Task: estimate the HSE06@PBE result for an ultrathin sheet of ZnCd₂Cl₆ (with the lattice vectors of Mg₂ZnCl₆).
Answer: electron affinity 3.3 eV

Q: What does r²SCAN give for an ultrathin sheet of CrVCl₆?
A: The electron affinity is 5.8 eV.

Task: estimate the LDA result for an ultrathin sheet of ZrS₂ (+2% uniaxial strain along the shortest lattice vector).
Answer: electron affinity 5.5 eV

Q: What does HSE06 give for an ultrathin sheet of ordered WS₁.₅Se₀.₅ (strained +3% along both in-plane axes) (remark: doubtful)?
A: The electron affinity is 3.8 eV.

Q: What does GGA-PBEsol give for an ultrathin sheet of YCl₃?
A: The electron affinity is 3.3 eV.

Q: What does rVV10 give for a sheet of GeSe (on the lattice of GeS) (remark: doubtful: it relaxed to a cell whose proportions differ from the given one's by over 8%)?
A: The electron affinity is 3.7 eV.

Task: estimate the GGA-PBE result for a sheet of HfZrO3Te (+1% uniaxial strain along a shortest lattice vector) (remark: doubtful).
Answer: electron affinity 4.2 eV

Q: What does PW91 give for an ultrathin sheet of InSe (strained -1.5% along both in-plane axes)?
A: The electron affinity is 4.1 eV.

Task: estimate the optB86b-vdW result for an ultrathin sheet of ordered Hf₀.₅Ti₀.₅SSe (strained +1.6% along both in-plane axes).
Answer: electron affinity 5.6 eV

Task: estimate the PW91 result for an ultrathin sheet of ordered Sn₀.₅Si₀.₅S₀.₅Se₁.₅ (with the lattice vectors of SnGeSSe₃) (remark: doubtful).
Answer: electron affinity 5.8 eV

Q: What does WC give for an ultrathin sheet of MoRe₂S₅Se (remark: doubtful)?
A: The electron affinity is 4.5 eV.

Task: estimate the r²SCAN+D3(BJ) result for an ultrathin sheet of SbP (remark: doubtful).
Answer: electron affinity 3.8 eV

Task: estimate the r²SCAN+D3(BJ) result for an ultrathin sheet of SnO.
Answer: electron affinity 2.3 eV

Task: estimate the GGA-PBEsol result for an ultrathin sheet of ordered Hf₀.₅Zr₀.₅S₁.₅Se₀.₅.
Answer: electron affinity 5.4 eV

Q: What does GGA-PBE give for an ultrathin sheet of ordered MoSe₀.₅S₁.₅ (-0.8% uniaxial strain along the shortest lattice vector)?
A: The electron affinity is 3.9 eV.

Q: What does GGA-PBEsol give for an ultrathin sheet of ordered SnS₀.₅Se₀.₅?
A: The electron affinity is 3.4 eV.

Q: What does HSE06 give for an ultrathin sheet of GeBi₂SeTe₃ (remark: doubtful)?
A: The electron affinity is 5.2 eV.

Q: What does HSE06@PBE give for an ultrathin sheet of ordered Hf₀.₅Zr₀.₅S₂ (+1.6% uniaxial strain along the shortest lattice vector)?
A: The electron affinity is 4.8 eV.

Q: What does revPBE give for an ultrathin sheet of BiSbSe₂Te?
A: The electron affinity is 4.3 eV.

Task: estimate the HSE06 result for an ultrathin sheet of Sc₂SnTe₄.
Answer: electron affinity 4.4 eV

Task: estimate the HSE06@PBE result for a sheet of Mg4I5Br3 (+3% biaxial strain in its plane).
Answer: electron affinity 2.6 eV

Q: What does GGA-PBE give for an ultrathin sheet of BiSnSbTe₄ (in-plane uniaxial ε = +3%, ⊥ shortest lattice translation)?
A: The electron affinity is 4.5 eV.

Q: What does GGA-PBE give for an ultrathin sheet of WSeTe (-0.5% uniaxial strain along the shortest lattice vector)?
A: The electron affinity is 3.4 eV.

Task: estimate the PBEsol+D3(BJ) result for an ultrathin sheet of Sb₂SSeI₂.
Answer: electron affinity 4.2 eV

Q: What does r²SCAN give for an ultrathin sheet of GaSe (+1% uniaxial strain along the shortest lattice vector, other dimensions fixed)?
A: The electron affinity is 3.7 eV.

Task: estimate the HSE06@PBE result for an ultrathin sheet of SrO.
Answer: electron affinity 1.1 eV

Q: What does HSEsol give for an ultrathin sheet of WCu₂S₄?
A: The electron affinity is 3.9 eV.

Q: What does WC give for an ultrathin sheet of GaS (strained +2.4% along both in-plane axes)?
A: The electron affinity is 4.0 eV.

Task: estimate the GGA-PBE result for an ultrathin sheet of GaBiSeTe₂.
Answer: electron affinity 4.4 eV

Task: estimate the r²SCAN result for an ultrathin sheet of InTe (with the lattice vectors of InSe).
Answer: electron affinity 3.7 eV

Q: What does HSE06 give for an ultrathin sheet of ordered W₀.₅Mo₀.₅SSe?
A: The electron affinity is 3.9 eV.

Q: What does GGA-PBE give for an ultrathin sheet of WSeS (remark: doubtful)?
A: The electron affinity is 3.6 eV.